{"formula": "zirconium disilicide", "sg": "Cmcm", "case": "off-center substitutional N at the Si site, the 4c Si site whose nearest neighbor is Si at 2.60 Å", "xc": "RPBE", "remark": "not checked against measurements", "ΔEf relative to the most stable N site (Zr-rich limit set by E_f = 0 for a native defect) [eV]": 0.79, "ΔEf relative to the most stable N site (Si-rich limit set by E_f = 0 for a native defect) [eV]": 2.78, "formation energy above that of the most favorable N site, for chemical potentials at the middle of their allowed range [eV]": 0.79}
{"formula": "Al₄Ca", "sg": "I4/mmm", "case": "reconfigured defect derived from N substituting for Al, begun on the 4d Al site", "xc": "RPBE", "remark": "not checked against measurements; a host atom left its site as it relaxed", "ΔEf relative to the most stable N site (Al-rich limit set by E_f = 0 for a native defect) [eV]": 0.55, "ΔEf relative to the most stable N site (Ca-rich limit set by E_f = 0 for a native defect) [eV]": 0.00, "formation energy above that of the most favorable N site, for chemical potentials at the middle of their allowed range [eV]": 0.23}
{"formula": "dizirconium silicide", "sg": "I4/mcm", "case": "Va_Zr-Nᵢ associate", "xc": "r2SCAN", "remark": "not checked against measurements", "ΔEf relative to the most stable N site (Zr-rich limit set by E_f = 0 for a native defect) [eV]": 4.95, "ΔEf relative to the most stable N site (Si-rich limit set by E_f = 0 for a native defect) [eV]": 2.71, "formation energy above that of the most favorable N site, for chemical potentials at the middle of their allowed range [eV]": 3.71}
{"formula": "Al₅W", "sg": "P6₃22", "case": "Va_Al-Nᵢ associate, vacancy on the 6g Al site", "xc": "RPBE", "remark": "not checked against measurements; probably only metastable against splitting into two defects", "ΔEf relative to the most stable N site (Al-rich limit set by E_f = 0 for a native defect) [eV]": 1.88, "ΔEf relative to the most stable N site (W-rich limit set by E_f = 0 for a native defect) [eV]": 1.40, "formation energy above that of the most favorable N site, for chemical potentials at the middle of their allowed range [eV]": 1.64}
{"formula": "PtAl2", "sg": "Fm-3m", "case": "interstitial N, having pushed one Pt off its site", "xc": "PBEsol", "remark": "not checked against measurements; a lower pair with a displaced host atom isn't counted", "ΔEf relative to the most stable N site (Pt-rich limit set by E_f = 0 for a native defect) [eV]": 0.00, "ΔEf relative to the most stable N site (Al-rich limit set by E_f = 0 for a native defect) [eV]": 0.89, "formation energy above that of the most favorable N site, for chemical potentials at the middle of their allowed range [eV]": 0.30}